When tetragonal Co<sub>6</sub>Pt<sub>18</sub>BP<sub>3</sub> (P4/mmm, tetragonal) is calculated with DFT-r2SCAN, the density is 16.34 g/cm³, the energy above competing phases is 35 meV/atom, the cohesive energy is 5.49 eV/atom and the states at Fermi level is 0.34 per eV per atom.
When orthorhombic Sc<sub>2</sub>W<sub>3</sub>O<sub>12</sub> (Pbcn, orthorhombic) is calculated with DFT-HSE06, the computed band gap is 5.8 eV.
When monoclinic KBaTi<sub>4</sub>Si<sub>8</sub>O<sub>24</sub> (C2/m, monoclinic) is calculated with DFT-r2SCAN, the formation energy is -3.0 eV/atom.
We ran HSEsol on CsNa2Ba2H7 (I4/mmm) and found that its computed band gap is 3.5 eV.
We ran r2SCAN+rVV10 on α-GaGeTe and found that its volume is 28 Å³/atom.
We ran r2SCAN+U on NiV2O6 (C2/c) and found that its density is 3.61 g/cm³ and its energy above competing phases is 1 meV/atom.
We ran r2SCAN+rVV10 on cubic RhPtAs (Fm-3m, cubic) and found that its volume is 16 Å³/atom.
We ran DFT-HSE06 on monoclinic BeAl<sub>2</sub>SiN<sub>4</sub> (Pc, monoclinic) and found that its computed least direct gap is 6.53 eV.